DFT results

Crystal & Space group & Case & Theory & Result & measured \\
\hline
Cr$_{3}$Sb$_{5}$O$_{16}$ & C2/c, no. 15 & - & r²SCAN+U & calculated density 6.24 g/cm³; formation energy with respect to competing phases 7 meV atom⁻¹ & - \\
Zr$_{3}$Ti$_{2}$Si$_{3}$ (021) surface & Pnma, no. 62 & - & r2SCAN & specific surface energy 1.90 J m-2 & - \\
Ni$_{2}$SbTe$_{2}$ & P6$_{3}$/mmc, no. 194 & - & r2SCAN & bulk modulus K 39 GPa & - \\
Nb$_{4}$In$_{2}$C$_{3}$ (0001) surface & P-3m1, no. 164 & - & r²SCAN+rVV10 & specific surface energy 1.10 J m-2 & - \\
Sr$_{2}$ZnNiO$_{5}$ & P-62m, no. 189 & - & r²SCAN+U & heat of formation -2.01 eV/atom & - \\
Ta$_{7}$Rh$_{23}$Pt$_{10}$ & P-6m2, no. 187 & - & PBEsol & G 126 GPa; elastic modulus 330 GPa & - \\
Li$_{2}$HfTe$_{3}$ (131) surface & C2/m, no. 12 & - & r²SCAN+rVV10 & specific surface energy 0.44 J m-2 & - \\
PdPtIn$_{2}$ (01-12) surface & P-3m1, no. 164 & - & r2SCAN & specific surface energy 0.96 J m-2 & - \\
monoclinic Y$_{2}$O$_{3}$ (20-1) surface & - & - & r2SCAN & specific surface energy 0.91 J m-2 & Y2O3 (monoclinic, C2/m): mean surface energy 2.78 J/m² (surface enthalpy) \\
MgCdSiS$_{4}$ & I-4, no. 82 & - & r²SCAN+rVV10 & heat of formation -1.01 eV/atom & - \\
Co$_{3}$Ir$_{4}$ & P6$_{3}$/m, no. 176 & - & r2SCAN & calculated density 17.32 g/cm³; formation energy with respect to competing phases 43 meV atom⁻¹; atomization energy per atom 6.02 eV/atom; density of states at the Fermi energy 0.85 per eV per atom & - \\
YIrZn & Cmcm, no. 63 & neutral Zn vacancy & r2SCAN & net magnetic moment of the vacancy supercell relative to the pristine supercell 0.00 μB & - \\